* Sc3Ru2Ni (space group Cmmm): rev-vdW-DF2 N(E) within ~0.2 eV of E_F 0.467 states/eV per atom
* gamma TiAl: PBEsol+SOC N(E) within ~0.2 eV of E_F 0.936 states/eV per atom, Fermi-surface average of v_F 3.584 10⁵ m/s